First-principles data

| crystal | space group | case | theory | remark | result |
|---|---|---|---|---|---|
| α-quartz silicon dioxide | P3₂21, no. 154 | Oᵢ center, μ_tot(q = +1) = 1 μB, μ_tot(q = 0) = 0 μB, q = +1 in a metastable atomic configuration | r²SCAN + one-dimensional multiphonon theory with HSE06 coupling | from an extrapolated curve; such values missed their lab check badly, and real capture can be far faster | direct multiphonon hole capture cross-section at 300 K, charge state 0 7.8e-20 cm² |
| monoclinic HfO2 | P21/c | vacancy of O, on the O site with 4 Hf neighbours at a mean 2.20 Å, net spin 1 μB at charge -1 and 2 μB at charge -2 | r²SCAN + one-dimensional multiphonon theory with HSE06 coupling | the spin is unsure; one charge would lose its carrier to a band; from an extrapolated curve; such values missed their lab check badly, and real capture can be far faster | electron-capture cross section of the -1 charge state at 300 K, direct multiphonon process 3.3e-20 cm² |
| 4H-silicon carbide | P6₃mc, no. 186 | Rh_Si center, h configuration on the Si sublattice, M(q = -1) = 2 μ_B, M(q = -2) = 3 μ_B | HSE06 + one-dimensional multiphonon theory | such values missed their lab check badly, and real capture can be far faster | electron-capture cross section of the -1 charge state at 300 K, direct multiphonon process 2.7e-17 cm²; electron-capture cross section of the -1 charge state at 150 K, direct multiphonon process 7.6e-18 cm²; electron-capture cross section of the -1 charge state at 450 K, direct multiphonon process 4.9e-17 cm²; direct multiphonon electron capture coefficient at 300 K for the defect in charge state -1 5.4e-10 cm³/s; Ea of the electron capture cross section around 300 K, defect initially in charge state -1 0.04 eV |
| wurtzite GaN | P63mc | Cu on Ga's site, net spin 2 μB at charge 0 and 1 μB at charge -1 | HSE06 + one-dimensional multiphonon theory | the carrier changes its orbital on the way; from an extrapolated curve; other routes probably dominate; such values missed their lab check badly, and real capture can be far faster | direct multiphonon hole capture cross-section at 300 K, charge state -1 1.8e-15 cm²; direct multiphonon hole capture cross-section at 150 K, charge state -1 1.7e-15 cm²; direct multiphonon hole capture cross-section at 450 K, charge state -1 2.6e-15 cm²; direct multiphonon hole capture coefficient at 300 K for the defect in charge state -1 1.8e-08 cm³/s; apparent activation energy Eσ for hole capture at charge -1, from the cross-section near 300 K 0.02 eV |
| wurtzite zinc(II) oxide | - | Rh_Zn center, N↑ − N↓ equivalent to 1 μB at q = +2 and 2 μB at q = +1 | HISS + one-dimensional multiphonon theory with HSE06 coupling | such values missed their lab check badly, and real capture can be far faster | direct multiphonon hole capture cross-section at 300 K, charge state +1 1.6e-17 cm² |
| corundum (aluminium oxide) | - | Hᵢ center, N↑ − N↓ equivalent to 0 μB at q = +1 and 1 μB at q = 0 | DD-r²SCAN + one-dimensional multiphonon theory with HSE06 coupling | one charge is never the lowest (negative U); one vibration describes it poorly; from an extrapolated curve; other routes probably dominate; such values missed their lab check badly, and real capture can be far faster | electron-capture cross section of the +1 charge state at 300 K, direct multiphonon process 1.1e-15 cm² |
| β-silicon nitride | - | Feᵢ center, N↑ − N↓ equivalent to 2 μB at q = -2 and 1 μB at q = -3 | DD-r²SCAN + one-dimensional multiphonon theory with HSE06 coupling | the same atoms are lower as another defect; may be a broken-symmetry spin state; the carrier changes its orbital on the way; from an extrapolated curve; the repulsion is overstated; such values missed their lab check badly, and real capture can be far faster | electron-capture cross section of the -2 charge state at 300 K, direct multiphonon process 1.7e-20 cm² |
| InGaZnO4 | P2/m | Se on O's site, with its cations ordered, on the O site with 2 Ga + 2 Zn neighbours at a mean 2.03 Å, net spin 1 μB at charge +1 and 0 μB at charge 0, in a metastable form at charge 0 | HSE06 + one-dimensional multiphonon theory | one charge is never the lowest (negative U); other routes probably dominate; depends on where the coupling is taken; such values missed their lab check badly, and real capture can be far faster | electron-capture cross section of the +1 charge state at 300 K, direct multiphonon process 3.1e-18 cm²; electron-capture cross section of the +1 charge state at 150 K, direct multiphonon process 7.9e-19 cm²; electron-capture cross section of the +1 charge state at 450 K, direct multiphonon process 1.1e-17 cm²; direct multiphonon electron capture coefficient at 300 K for the defect in charge state +1 7.3e-11 cm³/s; Ea of the electron capture cross section around 300 K, defect initially in charge state +1 0.07 eV |
| diamond-cubic Ge | Fd-3m | Ag on Ge's site, net spin 0 μB at charge +1 and 1 μB at charge 0 | DD-r²SCAN + one-dimensional multiphonon theory with HSE06 coupling | the spin is unsure; depends on the cell's size; from an extrapolated curve; such values missed their lab check badly, and real capture can be far faster | direct multiphonon hole capture cross-section at 300 K, charge state 0 4.4e-14 cm² |
| silicon-I | - | Ga_Si-Pt_Si, N↑ − N↓ equivalent to 0 μB at q = +1 and 1 μB at q = 0 | HSE06 + one-dimensional multiphonon theory | from an extrapolated curve; such values missed their lab check badly, and real capture can be far faster | direct multiphonon hole capture cross-section at 300 K, charge state 0 6.3e-17 cm²; direct multiphonon hole capture cross-section at 150 K, charge state 0 1.2e-18 cm²; direct multiphonon hole capture cross-section at 450 K, charge state 0 3.9e-16 cm²; direct multiphonon hole capture coefficient at 300 K for the defect in charge state 0 9.8e-10 cm³/s; apparent activation energy Eσ for hole capture at charge 0, from the cross-section near 300 K 0.13 eV |
| β-gallia | C2/m, no. 12 | C_O center, on O bonded to 3 Ga at 1.91 Å on average, magnetization 0 μB per cell at charge +2 and 1 μB per cell at charge +1, not the lowest-energy form at charge +1 | DD-r²SCAN + one-dimensional multiphonon theory with HSE06 coupling | one charge is never the lowest (negative U); such values missed their lab check badly, and real capture can be far faster | electron-capture cross section of the +2 charge state at 300 K, direct multiphonon process 3.2e-15 cm² |
| zinc-blende SiGe | - | Geᵢ center, ordered compound, not a random alloy, M_tot(q = +2) = 0 μB, M_tot(q = +1) = 1 μB | HISS + one-dimensional multiphonon theory with HSE06 coupling | one charge is never the lowest (negative U); from an extrapolated curve; other routes probably dominate; depends on where the coupling is taken; such values missed their lab check badly, and real capture can be far faster | electron-capture cross section of the +2 charge state at 300 K, direct multiphonon process 2.6e-17 cm² |